DFT results

| Compound | Space group | System | Functional | Calculated band-gap energy [eV] |
|---|---|---|---|---|
| CuBiNF | P3m1 | - | HSE | 1.06 |
| In3PSb2 | Imm2 | +1.5% axial strain in the [100] direction | PW91 | 0.00 |